Computed values

ScOBr, Lu atom occupying a Sc lattice site (Lu_Sc) in a sheet, site fraction 1/8 / N12 / ionization potential 7.03 eV
MgBeZn₂Te₄ (space group P3m1, No. 156), neutral antisite Be on the Zn sublattice (Be_Zn) (site 1 of 2), 32-atom simulation cell, with respect to the elemental phases / PET-OMAD-S (machine-learned potential) / formation enthalpy 0.23 eV
FePtCu (space group Imm2, No. 44) / GGA-PBEsol / magnetic moment per atom 1.08 μB/atom
CoPd₂Ni₅ (space group R3m, No. 160) / r2SCAN meta-GGA / mean density of states in a window of roughly ±0.4 eV centred on EF 1.130 states/eV per atom / spin polarisation near the Fermi level -72.40 % / highest spin magnetic moment among all atomic sites 1.984 Bohr magnetons
Ti8C3N2 (space group C2/m) / GGA-PBEsol / lowest optical phonon frequency at Γ (imaginary shown as negative) 232.3 cm-1
La₄O (space group Pm3̄m, No. 221), F atom occupying an O lattice site (F_O), 12.5% F doping / mBEEF (remark: doubtful) / mean density of states in a window of roughly ±0.4 eV centred on EF 1.052 states/eV per atom
ZnSiO3 (space group Ibam), Sn substituting for Si, 1 in 12 / GGA-PBEsol / ΔE_sub 4.83 eV
MgCrFe₂B₄ (space group Pmmm, No. 47), N atom occupying a B lattice site (N_B) (3-fold site), site fraction 1/16 / HSEsol / mean density of states in a window of roughly ±0.4 eV centred on EF 0.182 states/eV per atom / spin polarisation near the Fermi level -21.65 % / total magnetization of the cell 26.79 Bohr magnetons / highest spin magnetic moment among all atomic sites 2.541 Bohr magnetons
Sc₃MnNi₂ (space group P4/mmm, No. 123), (110) slab, 8.8 Å thick film / r2SCAN meta-GGA / WF 3.41 eV
Au₄Cu₃In (space group C2/m, No. 12) / r2SCAN meta-GGA / unit-cell parameter a 5.950 angstrom / unit-cell edge length b 5.950 angstrom / c-axis lattice parameter 7.702 angstrom
Y₂FeCo₃Si₄ (space group P4̄m2, No. 115), Rh atom occupying a Co lattice site (Rh_Co) (site 2 of 3), site fraction 1/12 / HSE06 hybrid DFT / mean density of states in a window of roughly ±0.4 eV centred on EF 0.268 states/eV per atom
ordered Ta₀.₅Nb₀.₅SiP (space group P4mm, No. 99), C atom occupying a P lattice site (C_P) (next to 4 Nb, 4 P and 1 Ta), site fraction 1/16 / HSE06 hybrid DFT / mean density of states in a window of roughly ±0.4 eV centred on EF 0.186 states/eV per atom